First-principles data

InAl4Sb4P (Cm) was studied in hybrid DFT (HSE06), where its theoretical smallest direct gap equals 1.347 eV.
Within GW (G₀W₀@PBE), gallium tantalate (GaTaO<sub>4</sub>) (Cmmm) (+3% [100] uniaxial strain) is found to have a theoretical smallest direct gap of 3.309 eV.